Relaxed structures from a DFT study of Zn on Si's site next to interstitial Co in Si (Fd-3m)

They can include metastable forms and reference structures, such as a clean host or a free molecule. Learned potentials proposed many of the starting structures, and made any amorphous part.

A periodic cell (CoSi255Zn, net moment 3 μB), relaxed in r2SCAN:
257
Lattice="-10.8885 10.8885 10.8885 10.8885 -10.8885 10.8885 10.8885 10.8885 -10.8885" pbc="T T T"
Si 9.527 9.527 -9.527
Si 10.89 8.169 -8.164
Si 8.166 10.888 -8.165
Si 9.528 6.807 -6.805
Si 6.805 9.527 -6.804
Si 6.806 14.962 -6.795
Si 10.889 5.446 -5.445
Si 8.167 8.168 -5.443
Si 5.444 10.887 -5.441
Si 8.169 13.605 -5.439
Si 9.526 4.083 -4.086
Si 14.971 4.083 -4.084
Si 6.804 6.806 -4.084
Si 12.251 6.806 -4.085
Si 4.08 9.531 -4.08
Si 9.529 9.528 -4.083
Si 6.806 12.248 -4.081
Si 4.085 14.975 -4.08
Si 5.446 2.72 -2.722
Si 16.331 2.723 -2.721
Si 2.723 5.439 -2.72
Si 8.166 5.445 -2.723
Si 13.596 5.429 -2.723
Si 5.442 8.167 -2.722
Si 10.891 8.167 -2.723
Si 2.713 10.883 -2.711
Si 8.168 10.889 -2.723
Si 5.444 13.61 -2.722
Si 2.746 16.36 -2.725
Si 4.085 1.361 -1.36
Si 14.968 1.36 -1.36
Si 1.361 4.081 -1.359
Si 6.805 4.083 -1.362
Si 12.239 4.073 -1.362
Si 4.082 6.804 -1.362
Si 9.527 6.807 -1.364
Si 14.95 6.781 -1.361
Si 1.356 9.524 -1.351
Si 6.804 9.532 -1.366
Si 4.08 12.252 -1.362
Si 1.401 15.016 -1.353
Si 5.446 0 0.002
Si 10.885 -0.001 0
Si 16.331 0.002 0.002
Si 21.774 0 -0.001
Si 2.722 2.721 0
Si 8.166 2.722 0
Si 13.605 2.72 0.003
Si 5.444 5.445 -0.002
Si 10.888 5.444 -0.002
Si 16.33 5.44 0.002
Si 2.722 8.164 0.002
Si 8.167 8.176 -0.009
Si 13.61 8.164 -0.001
Si 5.442 10.889 -0.002
Si 2.723 13.611 0.004
Si -0.001 16.339 0.005
Si 6.802 6.822 1.345
Si 4.083 -1.359 1.363
Si 9.524 -1.357 1.364
Si 1.358 1.36 1.358
Si 6.806 1.364 1.364
Si 12.24 1.361 1.365
Si 17.692 1.36 1.364
Si -1.36 4.083 1.361
Si 4.081 4.085 1.359
Si 9.524 4.086 1.359
Si 14.969 4.078 1.363
Si 1.359 6.805 1.361
Si 12.246 6.806 1.36
Si 4.081 9.53 1.361
Si 9.528 9.529 1.36
Si 1.363 12.246 1.365
Si 6.804 12.249 1.359
Si 4.085 14.974 1.363
Si 1.363 17.698 1.364
Si 16.333 -2.723 2.723
Si 2.719 0.003 2.719
Si 8.155 -0.006 2.731
Si 13.611 0.007 2.721
Si 0.001 2.722 2.721
Si 5.44 2.723 2.721
Si 10.886 2.732 2.73
Si 16.33 2.72 2.727
Si -2.721 5.429 2.736
Si 2.72 5.445 2.722
Si 13.613 5.449 2.719
Si 8.169 5.472 2.698
Si -0.004 8.171 2.715
Si 5.443 8.17 2.72
Si 10.889 8.168 2.724
Si 2.725 10.891 2.725
Si 8.166 10.889 2.721
Si 0 13.611 2.719
Si 5.444 13.609 2.722
Si -2.719 16.334 2.723
Si 2.722 16.333 2.724
Si 6.797 4.127 4.043
Si 4.083 -4.083 4.085
Si 1.364 -1.361 4.084
Si 6.795 -1.365 4.088
Si 12.271 -1.4 4.061
Si -1.359 1.361 4.084
Si 4.079 1.357 4.081
Si 9.516 1.364 4.086
Si 14.967 1.361 4.093
Si 1.362 4.082 4.084
Si 12.251 4.09 4.082
Si -1.36 6.806 4.081
Si 4.08 6.809 4.081
Si 9.526 6.808 4.085
Si -4.081 9.528 4.08
Si 1.359 9.528 4.08
Si 6.805 9.528 4.083
Si -1.362 12.249 4.079
Si 4.086 12.248 4.086
Si 1.36 14.971 4.082
Si 6.803 14.969 4.083
Si 5.448 -5.442 5.445
Si 10.886 -5.446 5.447
Si 2.729 -2.717 5.448
Si 8.173 -2.707 5.447
Si 0.003 0.001 5.445
Si 5.452 0.015 5.441
Si 10.92 -0.016 5.413
Si 2.725 2.723 5.444
Si 13.603 2.732 5.447
Si 8.119 2.766 5.419
Si -5.442 5.444 5.444
Si 0.001 5.446 5.443
Si 10.888 5.441 5.444
Si 5.438 5.45 5.445
Si -2.721 8.167 5.441
Si 2.719 8.169 5.443
Si 8.165 8.169 5.446
Si -0.001 10.889 5.441
Si 5.445 10.888 5.446
Si -2.721 13.61 5.441
Si 2.723 13.611 5.443
Si -5.442 16.328 5.444
Si 13.615 -2.735 5.458
Si 9.525 -6.807 6.807
Si 6.805 -4.079 6.809
Si 12.245 -4.091 6.814
Si 4.096 -1.359 6.807
Si 9.508 -1.355 6.824
Co 9.485 1.208 6.848
Si 1.365 1.36 6.806
Si 6.827 1.367 6.774
Si 12.247 1.364 6.816
Si -1.359 4.083 6.806
Si 4.086 4.081 6.809
Si 9.52 4.085 6.812
Si -4.081 6.807 6.805
Si 1.36 6.807 6.805
Si 6.805 6.806 6.805
Si 12.248 6.808 6.806
Si -6.805 9.529 6.805
Si -1.361 9.528 6.803
Si 4.082 9.527 6.805
Si 9.524 9.529 6.808
Si -4.083 12.249 6.803
Si 1.36 12.249 6.803
Si 6.804 12.249 6.807
Si -6.804 14.969 6.805
Si 5.465 2.717 8.144
Si 10.888 -8.167 8.167
Si 8.166 -5.442 8.166
Si 5.422 -2.748 8.178
Si 10.885 -2.707 8.159
Si 2.729 -0.001 8.165
Si 0.003 2.721 8.165
Si 10.913 2.766 8.213
Si -2.721 5.445 8.166
Si 2.721 5.446 8.163
Si 8.156 5.443 8.176
Si -5.435 8.176 8.165
Si -0.002 8.168 8.165
Si 5.443 8.166 8.167
Si 10.887 8.169 8.167
Si -8.165 10.889 8.167
Si -2.721 10.889 8.164
Si 2.72 10.888 8.166
Si 8.163 10.89 8.169
Si -0.006 13.605 8.164
Zn 8.052 -0.046 8.28
Si 9.525 -9.528 9.528
Si 6.804 -6.806 9.528
Si 9.524 -4.079 9.527
Si 1.364 -1.36 9.525
Si -1.359 1.361 9.527
Si 4.104 1.355 9.517
Si 9.558 1.367 9.506
Si -4.083 4.083 9.527
Si 1.366 4.08 9.525
Si 6.804 4.073 9.528
Si -6.79 6.822 9.53
Si -1.36 6.806 9.528
Si 4.083 6.802 9.527
Si 9.527 6.806 9.527
Si -9.527 9.528 9.528
Si -4.078 9.532 9.528
Si 1.36 9.527 9.528
Si 6.803 9.526 9.529
Si -1.364 12.248 9.527
Si 6.76 -1.443 9.572
Si 8.165 -8.166 10.89
Si 10.888 -5.442 10.884
Si 8.155 -2.748 10.911
Si 0.003 0 10.887
Si 5.44 -0.018 10.893
Si 10.891 0.015 10.881
Si -2.722 2.72 10.887
Si 2.733 2.716 10.879
Si 8.188 2.717 10.867
Si -5.442 5.445 10.888
Si 0 5.44 10.885
Si 5.445 5.441 10.887
Si -8.165 8.17 10.89
Si -2.723 8.167 10.89
Si 2.721 8.165 10.888
Si 8.165 8.166 10.89
Si 9.525 -1.359 12.236
Si 1.366 1.362 12.245
Si 6.815 1.355 12.229
Si -1.361 4.08 12.248
Si 4.085 4.079 12.247
Si 9.523 4.081 12.247
Si 1.362 6.799 12.247
Si 6.805 6.802 12.249
Si 4.083 9.523 12.25
Si 6.805 -4.108 12.271
Si 4.073 -1.363 12.26
Si -4.083 6.804 12.251
Si 5.445 -2.724 13.611
Si 2.716 0.001 13.616
Si 8.168 -0.001 13.603
Si 0.002 2.721 13.608
Si 5.454 2.716 13.599
Si -2.724 5.439 13.609
Si 2.722 5.44 13.61
Si -5.446 8.164 13.61
Si -0.014 8.154 13.606
Si 4.084 -4.082 14.974
Si 1.357 -1.359 14.976
Si -1.361 1.361 14.97
Si 4.088 1.362 14.966
Si 1.36 4.081 14.972
Si 6.807 4.08 14.966
Si -1.37 6.798 14.976
Si 4.086 6.799 14.97
Si 2.72 -2.72 16.332
Si -0.004 0.002 16.336
Si 5.445 0 16.33
Si -2.723 2.721 16.333
Si 2.725 2.721 16.331
Si 1.362 1.361 17.694

A periodic cell (CoSi255Zn, net moment 3 μB), relaxed in HSE06:
257
Lattice="-10.8781 10.8781 10.8781 10.8781 -10.8781 10.8781 10.8781 10.8781 -10.8781" pbc="T T T"
Si 9.517 9.518 -9.517
Si 10.878 8.16 -8.156
Si 8.158 10.878 -8.158
Si 9.518 6.799 -6.799
Si 6.799 9.517 -6.799
Si 6.8 14.944 -6.785
Si 10.878 5.44 -5.439
Si 8.159 8.159 -5.438
Si 5.44 10.877 -5.437
Si 8.161 13.59 -5.431
Si 4.079 4.078 -4.08
Si 14.956 4.08 -4.079
Si 6.798 6.799 -4.082
Si 12.238 6.799 -4.08
Si 4.079 9.522 -4.076
Si 9.52 9.519 -4.08
Si 6.8 12.235 -4.075
Si 4.088 14.965 -4.075
Si 5.439 2.718 -2.72
Si 16.315 2.721 -2.718
Si 2.72 5.435 -2.717
Si 8.158 5.44 -2.721
Si 13.577 5.419 -2.719
Si 5.438 8.158 -2.719
Si 10.88 8.16 -2.721
Si 2.715 10.874 -2.71
Si 8.161 10.879 -2.72
Si 5.441 13.598 -2.718
Si 2.749 16.35 -2.723
Si 4.079 1.36 -1.359
Si 14.955 1.36 -1.359
Si 20.393 1.361 -1.359
Si 1.357 4.078 -1.358
Si 6.798 4.08 -1.362
Si 12.224 4.066 -1.361
Si 4.078 6.799 -1.36
Si 9.518 6.802 -1.364
Si 14.926 6.768 -1.358
Si 6.798 9.524 -1.365
Si 4.079 12.241 -1.359
Si 1.357 9.519 -1.349
Si 1.415 15.011 -1.345
Si 5.439 0 0.001
Si 16.317 0.002 0
Si 2.717 2.719 -0.001
Si 8.157 2.719 -0.002
Si 13.593 2.718 0.002
Si 5.438 5.44 -0.003
Si 10.877 5.441 -0.005
Si 16.312 5.435 0.005
Si 2.721 8.157 0.002
Si 8.16 8.17 -0.011
Si 13.593 8.156 0.003
Si 0.011 10.891 0.005
Si 5.438 10.878 -0.001
Si 2.725 13.597 0.009
Si -0.002 16.321 0.006
Si 6.794 6.819 1.341
Si 4.078 -1.357 1.361
Si 9.515 -1.356 1.36
Si 1.353 1.359 1.355
Si 6.798 1.363 1.359
Si 12.23 1.36 1.36
Si 17.676 1.36 1.362
Si -1.361 4.08 1.361
Si 4.075 4.082 1.356
Si 9.514 4.087 1.351
Si 14.954 4.075 1.362
Si 1.356 6.8 1.359
Si 12.232 6.8 1.36
Si 4.078 9.521 1.361
Si 9.518 9.521 1.36
Si 1.367 12.234 1.372
Si 6.798 12.238 1.359
Si 4.083 14.96 1.364
Si 1.361 17.68 1.363
Si 16.318 -2.722 2.72
Si 2.71 0.002 2.712
Si 8.149 -0.004 2.724
Si 13.604 0.007 2.713
Si -0.001 2.721 2.718
Si 5.43 2.719 2.714
Si 10.881 2.738 2.716
Si 16.315 2.718 2.724
Si -2.721 5.419 2.74
Si 2.716 5.44 2.719
Si 13.6 5.446 2.717
Si 8.162 5.472 2.69
Si -0.005 8.163 2.714
Si 5.438 8.162 2.719
Si 10.876 8.161 2.723
Si 2.727 10.88 2.728
Si 8.158 10.879 2.719
Si 0 13.598 2.719
Si 5.44 13.597 2.722
Si -2.717 16.317 2.72
Si 2.72 16.318 2.722
Si 12.274 -1.412 4.043
Si 6.784 4.133 4.024
Si 4.079 -4.078 4.082
Si 9.508 -4.086 4.086
Si 1.362 -1.36 4.081
Si 6.787 -1.359 4.081
Si -1.359 1.359 4.08
Si 4.067 1.356 4.072
Si 9.515 1.375 4.063
Si 14.957 1.36 4.087
Si 1.359 4.079 4.08
Si 12.24 4.09 4.077
Si -1.359 6.799 4.079
Si 4.076 6.802 4.078
Si 9.515 6.803 4.082
Si 1.358 9.518 4.077
Si 6.798 9.52 4.08
Si 12.227 9.521 4.09
Si -1.361 12.236 4.076
Si 4.084 12.237 4.086
Si 1.359 14.957 4.08
Si 6.797 14.956 4.082
Si 5.443 -5.435 5.442
Si 10.874 -5.44 5.443
Si 2.725 -2.715 5.444
Si 8.155 -2.706 5.443
Si 0.002 0.001 5.439
Si 5.433 0.013 5.428
Si 10.942 -0.003 5.375
Si 2.72 2.72 5.439
Si 13.601 2.738 5.436
Si 8.106 2.778 5.397
Si -5.434 5.441 5.44
Si 0 5.44 5.439
Si 5.432 5.443 5.441
Si 10.877 5.438 5.439
Si -2.718 8.16 5.437
Si 2.716 8.16 5.439
Si 8.155 8.161 5.442
Si 0 10.879 5.437
Si 5.441 10.878 5.444
Si 10.87 10.88 5.447
Si -2.719 13.596 5.436
Si 2.72 13.599 5.439
Si -5.436 16.311 5.438
Si 13.606 -2.736 5.456
Si 6.809 1.375 6.737
Si 9.514 -6.8 6.802
Si 6.793 -4.073 6.81
Si 12.231 -4.086 6.809
Si 4.09 -1.359 6.804
Si 9.53 -1.363 6.786
Si 1.363 1.358 6.8
Si 12.254 1.375 6.802
Si -1.358 4.079 6.8
Si 4.082 4.073 6.804
Si 9.51 4.086 6.807
Si -4.075 6.802 6.799
Si 1.359 6.799 6.799
Si 6.797 6.8 6.799
Si 12.235 6.803 6.801
Si -6.799 9.521 6.799
Si -1.359 9.519 6.797
Si 4.078 9.518 6.799
Si 9.512 9.52 6.804
Si -4.08 12.238 6.797
Si 1.359 12.237 6.797
Si 6.798 12.239 6.802
Si -1.362 14.957 6.796
Co 9.464 1.129 6.852
Si 5.46 2.706 8.137
Si 10.877 -8.159 8.159
Si 8.157 -5.437 8.16
Si 5.402 -2.755 8.179
Si 10.874 -2.706 8.162
Si 2.725 -0.001 8.158
Si 0.002 2.718 8.158
Si 10.919 2.778 8.211
Si -2.718 5.44 8.159
Si 2.719 5.439 8.156
Si 8.148 5.441 8.169
Si -5.429 8.17 8.157
Si -0.001 8.159 8.158
Si 5.436 8.158 8.161
Si 10.875 8.161 8.161
Si -8.159 10.879 8.159
Si -2.719 10.879 8.156
Si 2.718 10.878 8.158
Si 8.154 10.88 8.163
Si -0.008 13.59 8.156
Zn 7.998 -0.042 8.319
Si 6.796 -6.798 9.521
Si 9.507 -4.073 9.524
Si 1.362 -1.359 9.518
Si 4.101 1.348 9.512
Si -1.358 1.36 9.519
Si 9.58 1.375 9.508
Si -4.078 4.08 9.519
Si 1.366 4.074 9.517
Si 6.8 4.064 9.517
Si -6.78 6.819 9.522
Si -1.358 6.799 9.519
Si 4.08 6.793 9.519
Si 9.518 6.8 9.52
Si -9.519 9.52 9.519
Si -4.074 9.524 9.519
Si 1.36 9.517 9.518
Si 6.797 9.517 9.52
Si -1.364 12.235 9.517
Si 6.728 -1.463 9.589
Si 8.157 -8.157 10.88
Si 10.875 -5.435 10.874
Si 8.138 -2.755 10.915
Si 0.002 0 10.879
Si 5.418 -0.031 10.898
Si -2.719 2.718 10.878
Si 2.732 2.711 10.869
Si 8.18 2.706 10.856
Si -5.436 5.44 10.878
Si 0.001 5.433 10.875
Si 5.441 5.431 10.875
Si -8.158 8.162 10.879
Si -2.72 8.158 10.878
Si 2.719 8.156 10.877
Si 8.156 8.158 10.881
Si -0.002 10.877 10.877
Si 10.873 10.878 10.876
Si 9.513 -1.359 12.227
Si 6.805 1.348 12.216
Si 1.364 1.36 12.235
Si -1.36 4.078 12.238
Si 4.081 4.073 12.235
Si 9.513 4.073 12.235
Si -4.079 6.799 12.239
Si 1.361 6.791 12.234
Si 6.798 6.793 12.237
Si 4.082 9.514 12.235
Si 6.796 -4.11 12.269
Si 4.056 -1.362 12.261
Si 5.435 -2.723 13.603
Si 2.704 0 13.612
Si 8.159 -0.001 13.592
Si 0.001 2.719 13.596
Si 5.448 2.711 13.585
Si -2.723 5.435 13.597
Si 2.72 5.433 13.597
Si -0.017 8.142 13.589
Si -5.441 8.157 13.596
Si 4.078 -4.078 14.963
Si 6.799 -1.359 14.955
Si -1.361 1.361 14.957
Si 4.081 1.361 14.953
Si 1.358 4.078 14.959
Si 6.8 4.074 14.951
Si 4.082 6.791 14.956
Si 2.716 -2.717 16.319
Si 5.438 0 16.315
Si -2.72 2.719 16.318
Si 2.721 2.719 16.316
Si 1.359 1.361 17.678

A periodic cell (CoSi255Zn, net moment 1 μB), relaxed in HSE06:
257
Lattice="-10.8781 10.8781 10.8781 10.8781 -10.8781 10.8781 10.8781 10.8781 -10.8781" pbc="T T T"
Si 10.877 8.159 -8.156
Si 8.159 10.876 -8.16
Si 6.8 9.515 -6.801
Si 6.801 14.946 -6.786
Si 10.877 5.439 -5.439
Si 8.159 8.157 -5.44
Si 5.442 10.876 -5.439
Si 8.161 13.59 -5.432
Si 14.956 4.082 -4.078
Si 6.798 6.798 -4.081
Si 12.236 6.799 -4.08
Si 4.082 9.521 -4.077
Si 9.519 9.518 -4.079
Si 6.8 12.234 -4.076
Si 4.084 14.957 -4.077
Si 5.435 2.722 -2.72
Si 16.316 2.722 -2.719
Si 8.158 5.438 -2.721
Si 13.578 5.422 -2.719
Si 5.44 8.158 -2.719
Si 10.879 8.159 -2.719
Si 2.72 10.87 -2.709
Si 8.161 10.88 -2.719
Si 5.441 13.595 -2.718
Si 2.749 16.346 -2.724
Si 4.076 1.361 -1.36
Si 14.957 1.359 -1.361
Si 6.798 4.079 -1.361
Si 12.225 4.068 -1.362
Si 4.08 6.799 -1.36
Si 9.517 6.799 -1.362
Si 14.925 6.771 -1.354
Si 6.799 9.524 -1.364
Si 4.081 12.239 -1.357
Si 1.367 9.52 -1.341
Si 1.414 15.011 -1.343
Si 5.437 0 -0.001
Si 2.714 2.721 -0.004
Si 8.157 2.717 -0.002
Si 13.595 2.719 -0.002
Si 5.439 5.439 -0.003
Si 10.876 5.436 -0.002
Si 16.31 5.436 0.006
Si 2.725 8.154 0.007
Si 8.16 8.169 -0.009
Si 13.588 8.154 0.007
Si 0.019 10.885 0.016
Si 5.44 10.878 0.002
Si 2.725 13.596 0.009
Si -0.003 16.319 0.007
Si 6.796 6.817 1.342
Si 4.074 -1.358 1.358
Si 9.516 -1.357 1.357
Si 1.35 1.36 1.351
Si 6.796 1.361 1.358
Si 12.235 1.36 1.354
Si 17.678 1.359 1.36
Si -1.361 4.082 1.36
Si 4.074 4.081 1.355
Si 9.516 4.079 1.355
Si 14.955 4.074 1.362
Si 1.357 6.799 1.362
Si 12.229 6.796 1.363
Si 4.081 9.52 1.365
Si 9.518 9.518 1.363
Si 1.372 12.234 1.377
Si 6.799 12.239 1.363
Si 4.084 14.959 1.365
Si 1.36 17.679 1.364
Si 2.706 0.002 2.708
Si 8.148 -0.008 2.72
Si 13.626 0.011 2.691
Si -0.002 2.72 2.718
Si 5.43 2.718 2.714
Si 10.882 2.725 2.719
Si 16.319 2.719 2.722
Si -2.721 5.422 2.739
Si 2.716 5.438 2.72
Si 13.598 5.441 2.719
Si 8.163 5.468 2.69
Si -0.004 8.162 2.718
Si 5.44 8.16 2.721
Si 10.875 8.157 2.727
Si 2.731 10.88 2.733
Si 8.158 10.878 2.722
Si 0 13.595 2.721
Si 5.443 13.6 2.725
Si -2.717 16.311 2.716
Si 2.718 16.317 2.722
Si 12.292 -1.378 4.025
Si 6.782 4.133 4.025
Si 4.077 -4.079 4.082
Si 9.51 -4.064 4.095
Si 1.359 -1.36 4.08
Si 6.78 -1.357 4.073
Si -1.359 1.358 4.079
Si 4.061 1.356 4.067
Si 9.506 1.367 4.065
Si 14.963 1.36 4.081
Si 1.358 4.078 4.081
Si 12.24 4.081 4.077
Si -1.36 6.799 4.08
Si 4.075 6.801 4.079
Si 9.516 6.796 4.085
Si 14.954 6.796 4.087
Si 1.359 9.518 4.079
Si 6.8 9.517 4.082
Si 12.225 9.519 4.092
Si -1.363 12.235 4.078
Si 4.087 12.238 4.089
Si 1.358 14.956 4.081
Si -1.361 17.674 4.077
Si 5.442 -5.431 5.444
Si 10.87 -5.429 5.447
Si 2.721 -2.716 5.443
Si 13.6 -2.721 5.447
Si 0 0 5.44
Si 5.422 0.007 5.42
Si 10.938 -0.016 5.38
Si 2.717 2.717 5.439
Si 13.598 2.725 5.435
Si 8.103 2.765 5.383
Si -5.437 5.436 5.441
Si -0.001 5.439 5.44
Si 5.431 5.441 5.442
Si 10.876 5.424 5.441
Si -2.72 8.159 5.438
Si 2.717 8.16 5.44
Si 8.157 8.156 5.443
Si 13.59 8.157 5.442
Si -0.001 10.878 5.438
Si 5.444 10.877 5.445
Si 10.87 10.879 5.447
Si -2.722 13.596 5.437
Si 2.721 13.598 5.441
Si -5.438 16.314 5.438
Si 8.138 -2.688 5.456
Si 9.588 -1.35 6.731
Si 6.803 1.365 6.718
Si 9.513 -6.795 6.804
Si 14.952 -6.794 6.798
Si 6.788 -4.067 6.816
Si 12.223 -4.065 6.807
Si 4.085 -1.362 6.804
Si 1.36 1.357 6.801
Si 12.252 1.367 6.81
Si -1.358 4.078 6.801
Si 4.084 4.065 6.803
Si 9.511 4.064 6.805
Si -4.078 6.799 6.8
Si 1.361 6.796 6.8
Si 6.8 6.792 6.801
Si 12.232 6.796 6.8
Si -1.36 9.518 6.798
Si 4.081 9.515 6.8
Si 9.514 9.517 6.803
Si -4.084 12.239 6.797
Si 1.36 12.236 6.798
Si 6.8 12.24 6.802
Si -1.362 14.956 6.797
Co 9.449 1.235 6.869
Si 5.462 2.693 8.139
Si 10.876 -8.156 8.158
Si 8.155 -5.433 8.162
Si 13.591 -5.431 8.16
Si 5.4 -2.747 8.187
Si 10.862 -2.69 8.179
Si 2.721 -0.003 8.159
Si 0.001 2.718 8.161
Si 10.934 2.765 8.214
Si -2.719 5.438 8.159
Si 2.722 5.433 8.156
Si 8.151 5.425 8.166
Si -5.43 8.169 8.157
Si 0 8.157 8.158
Si 5.44 8.153 8.16
Si 10.874 8.156 8.16
Si -2.721 10.88 8.156
Si 2.721 10.877 8.158
Si 8.158 10.879 8.159
Si -0.007 13.59 8.156
Zn 8.001 -0.026 8.315
Si 9.515 -9.517 9.517
Si 6.795 -6.796 9.522
Si 12.233 -6.794 9.518
Si 9.501 -4.067 9.529
Si 1.359 -1.36 9.521
Si 4.096 1.345 9.515
Si -1.358 1.361 9.523
Si 9.6 1.364 9.512
Si -4.078 4.079 9.519
Si 1.364 4.075 9.519
Si 6.801 4.054 9.516
Si -6.781 6.817 9.521
Si -1.359 6.798 9.519
Si 4.082 6.789 9.518
Si 9.516 6.792 9.517
Si -4.075 9.524 9.518
Si 1.361 9.515 9.517
Si 6.802 9.515 9.515
Si 12.235 9.517 9.517
Si -1.363 12.234 9.517
Si 6.729 -1.444 9.588
Si 8.158 -8.156 10.878
Si 10.873 -5.432 10.875
Si 8.13 -2.748 10.917
Si 0.001 0 10.882
Si 5.41 -0.032 10.907
Si -2.719 2.722 10.882
Si 2.729 2.711 10.871
Si 8.177 2.692 10.853
Si -5.437 5.439 10.878
Si 0.001 5.436 10.877
Si 5.443 5.425 10.874
Si -8.161 8.16 10.877
Si -2.72 8.158 10.877
Si 2.721 8.154 10.876
Si 8.157 8.153 10.877
Si -0.001 10.876 10.875
Si 5.448 10.88 10.869
Si 10.871 10.877 10.873
Si 9.513 -1.362 12.232
Si 6.801 1.344 12.221
Si 1.362 1.362 12.239
Si -1.36 4.085 12.243
Si 4.08 4.072 12.237
Si 9.514 4.064 12.231
Si -4.08 6.799 12.238
Si 1.36 6.796 12.238
Si 6.799 6.789 12.235
Si 4.095 9.513 12.222
Si 9.517 9.515 12.236
Si 6.793 -4.107 12.27
Si 4.05 -1.365 12.267
Si 5.431 -2.725 13.607
Si 2.701 0 13.616
Si 8.157 -0.003 13.596
Si 0 2.722 13.599
Si 5.446 2.711 13.588
Si -2.721 5.447 13.604
Si 2.719 5.436 13.598
Si -5.446 8.154 13.592
Si -0.009 8.157 13.595
Si 5.441 8.154 13.596
Si 6.796 -1.36 14.957
Si -1.361 1.362 14.959
Si 4.078 1.362 14.955
Si -4.079 4.084 14.963
Si 1.355 4.085 14.962
Si 6.797 4.075 14.952
Si 4.079 6.796 14.956
Si 5.435 0 16.316
Si -2.72 2.723 16.319
Si 2.718 2.722 16.317
Si 4.076 -1.36 17.677
Si 1.358 1.362 17.678
Si 2.717 0 19.037
